Simulation summary

r2SCAN meta-GGA gives ScNi4P3 (P4/mmm) an elastic shear modulus of 75 GPa and an elastic modulus (E) of 198 GPa. r2SCAN meta-GGA predicts that YBiSc2S6 (R3, No. 146) has an elastic shear modulus of 31 GPa and an elastic modulus (E) of 81 GPa.